First-principles data

La3Cu11 (Immm) by r²SCAN → width of hyperbolic range 0.00 eV, mean interband ε2 from 800 to 2500 nm 46
Ba2LaMoO6 (P2_1/c) by r2SCAN+U → elastic constant (C44) 30.1 GPa, elastic constant (C55) 38.2 GPa, elastic constant (C66) 56.2 GPa, elastic constant (C15) -10.3 GPa, elastic constant (C25) 3.3 GPa, elastic constant (C35) 5.0 GPa
Ga2BiP (I-42d) by r2SCAN+rVV10 → nearest neighbours (Ga–P) 2.38 Å, nearest neighbours (Ga–Bi) 2.71 Å
LiTaO2 (P6_3/mmc) by r²SCAN → electron mass (in the ab plane) 2.0 m_e, electron mass (along c) 4.1 m_e
Sc4HfZn5 (P4/mmm) by r²SCAN → resistivity times mean free path along worst axis 30.5 ×10⁻¹⁶ Ω m²
KPdCl3 (C2/m) by r2SCAN+rVV10 → mean electron effective mass 2.00 m_e
Ca2Rh4GeAs3 (P-4m2) by r²SCAN → resistivity times mean free path along worst axis 62.0 ×10⁻¹⁶ Ω m²
SrInSn2 (P4/mmm) by r²SCAN → states at Fermi level with spin-orbit coupling 0.46 per eV per atom
CaNb(BO3)2 (R-3) by r²SCAN → field gradient Vzz (O) -6.47 ×10²¹ V/m², field gradient's asymmetry (O) 0.79, quadrupole coupling size (O) 4.01 MHz, highest NQR line (O) 1.10 MHz
TlBi2NiO6 (R3) by r2SCAN+U → volume 14 Å³/atom
Sr22Nb10O47 (P1) by r2SCAN shifted to the HSE06 gap → refractive index at 589 nm (at 17° from c) 1.95, refractive index at 589 nm (at 13° from b) 1.96, refractive index at 589 nm (at 25° from a) 1.98
NiAuAl4 (P4/mmm) by r²SCAN → states at Fermi level with spin-orbit coupling 0.33 per eV per atom
Ga3O3N (P-6) by r²SCAN → mean electron effective mass 0.27 m_e
Cr3RhS6 (R-3) by r²SCAN → volume 17 Å³/atom
SrMgGa2Al2 (P-3m1) by r²SCAN → volume 22 Å³/atom
FeGa2Se4 (P-42m) by r²SCAN → mean electron effective mass 0.47 m_e